Crystal	Symmetry	Case	Functional	Remark	Result
MoSi2	I4/mmm	C11b structure, in biaxial tension in (001), equal strains in the plane, free along its normal	RPBE	-	mean in-plane Cauchy stress at a biaxial strain of 0.8% 3.54 GPa; mean in-plane Cauchy stress at a biaxial strain of 2% 8.43 GPa; mean in-plane Cauchy stress at a biaxial strain of 4% 15.4 GPa; mean in-plane Cauchy stress at a biaxial strain of 6% 21.0 GPa; mean in-plane Cauchy stress at a biaxial strain of 8% 25.3 GPa; mean in-plane Cauchy stress at a biaxial strain of 10% 28.4 GPa
W(110), with half a layer of O in threefold hollows (2×1)	-	reaction SiMe3(NMe2) → SiMe3* + NMe2* (SiMe3(NMe2) = (dimethylamino)trimethylsilane), 1.13 nm² cell, gas at 10 Pa	transition-state theory on r²SCAN+rVV10	this method missed its lab check on sticking probabilities; with estimated vibrations	base-10 logarithm of the Arrhenius A factor for reaction from the adsorbed precursor state in s⁻¹ at 250 °C 10.3; log10 k_fwd (k_fwd in s⁻¹, adsorbed reactant) at 250 °C 4.0
H-covered Si(001)-2×1	-	band of the bend of GeH bonded to two Si (mixed with the bend of H bonded to Ge and Si; the higher in wavenumber of 2 such; one mode per cell) at the reacting site after the step H* + H* → H2(g) (with both atoms from the first of two neighbouring top atoms that aren't dimerised (SiH-H and GeH-H); each site atom also has an outer H), 2.4 nm² cell	rev-vdW-DF2	not checked against measurements; the product may have lower forms	infrared intensity per cell for polarization perpendicular to the surface 0.0 km/mol
Ag atom inserted into amorphous SiO₂	-	E_F at midgap	DD-PBE0 on r²SCAN geometries	not checked against measurements; a learned potential made the glass	q of the most stable charge state 1 e
V atom inserted into amorphous Ta₃₆Si₁₄N₅₀	-	relaxed from the largest voids, site-averaged	PBEsol on r²SCAN geometries	not checked against measurements; a learned potential made the glass; the glass settled further at some sites	dissolution energy relative to bulk V -0.69 eV
gas-phase DI process e⁻ + Sb(SiH₃)₃ → 2e⁻ + Sb(SiH₃)₂⁺ + SiH₃	-	-	r²SCAN-D4//ωB97X-D3(BJ)	not checked against measurements	thermochemical threshold at 0 K 10.50 eV
gas-phase dissociative electron attachment e⁻ + AlMe2(OCH2CF3) → AlMe2 + OCH2CF3⁻	-	-	PBE0-D3(BJ)//ωB97X-D3(BJ)	not checked against measurements	thermochemical threshold at 0 K 2.57 eV
post-reaction complex of the ligand exchange InF₃ + Zn(C₂H₅)₂ → In(C₂H₅)F₂ + Zn(C₂H₅)F in the gas phase	-	spin multiplicity 1	ωB97X-D3(BJ)	-	distance between the Zn and F atoms that become bonded in the reaction 1.97 Å; Mayer bond order of the new Zn–F bond made by the reaction 0.41